According to r2SCAN, a neutral indium vacancy (site 6 of 6) in ZnIn6GeN8 [#6] (supercell size: 32 atoms) has an average outward breathing displacement of the defect's nearest neighbours of 0.164 Å and a displacement d_max of the most displaced host atom of 0.181 Å.
According to PBEsol, Ta3Nb2Mo [Cmmm] has a mean atomic volume of 17.1 Å³ per atom.
At the PBEsol level, the Au-Ag-In compound Au3Ag2In2 [#12] shows an E_form of -0.12 eV atom⁻¹.
At the HISS level, the (010) face of Cs2LiSb (cesium lithium antimonide) [#63] (thickness t = 17.5 Å) (remark: doubtful: it includes the strain energy of another functional's geometry) shows a surface energy γ of 0.38 J m⁻².